Simulation summary

At the GGA-PBE level, Ba3LaBi2 (space group No. 71) shows a magnetic moment of 0.00 μB/atom.

At the r²SCAN level, rhodium vanadate (space group No. 109) shows a magnetic moment of 0.00 μB/atom.

At the r²SCAN level, As3O4I (space group P2/c) shows a magnetic moment of 0.00 μB/atom.

At the r²SCAN level, Au2In4GaAl (space group No. 38) shows a magnetic moment of 0.00 μB/atom.

According to r²SCAN+rVV10, Cd4SiS6 (space group No. 9) has a magnetic moment of 0.00 μB/atom.

At the r²SCAN+rVV10 level, Cu2MgO4 (space group No. 2) shows a magnetic moment of 0.00 μB/atom.

At the GGA-PBE level, Cu2Be (space group No. 140) shows a magnetic moment of 0.00 μB/atom.

According to r²SCAN+rVV10, ordered Hg0.5Zn0.5O (space group No. 194) has a magnetic moment of 0.00 μB/atom.

According to PBE0, Li2GeO3 (space group Cmc21) has a magnetic moment of 0.00 μB/atom.

At the r²SCAN level, Pb3Br2F4 (space group No. 139) shows a magnetic moment of 0.00 μB/atom.

At the GGA-PBE level, PdCu2 (space group P-3m1) shows a magnetic moment of 0.00 μB/atom.

According to r²SCAN+rVV10, 4H-tin disulfide has a magnetic moment of 0.00 μB/atom.

At the r²SCAN level, LiCl·H2O (space group No. 63) shows a magnetic moment of 0.00 μB/atom.

At the r²SCAN level, Ti4AlGe7 (space group No. 119) shows a magnetic moment of 0.00 μB/atom.

According to GGA-PBE, LiIrAl2 (space group No. 225) has a magnetic moment of 0.00 μB/atom.

At the r²SCAN level, SrZrGe2O7 (space group No. 5) shows a magnetic moment of 0.00 μB/atom.